DFT results

tetragonal SiS2 (I-42d) / GW (G0W0 from PBE) / calculated band gap: 4.03 eV